Simulation summary

We ran r2SCAN on S1 Sb2 W1 [C2/m] and found that its bulk modulus K is 55 GPa. We ran r2SCAN on HfRh6As4 [P-6m2] and found that its bulk modulus K is 198 GPa.